K3PdHS2O6Cl2 (Cmc21): calculated and measured properties

Density: calculated: r²SCAN 2.74 g/cm³ | measured: 2.69 g/cm³ (orthorhombic, single crystal); 2.757 g/cm³ (orthorhombic, single crystal, X-ray density)